DFT results

Crystal	Space group	Method	net magnetization [μ_B/atom]
AcCuSi	P63/mmc	DFT (r2SCAN)	0.00
SrLaAl4	Imm2	DFT (r2SCAN)	0.16